DFT results

Q: What does HSE06 hybrid DFT give for PKU-5 (Al4B6O15)?
A: The theoretical direct band gap is 8.00 eV.

Task: estimate the RPBE result for the (010) perovskite calcium iridate surface.
Answer: CO adsorption energy (RPBE) -1.727 eV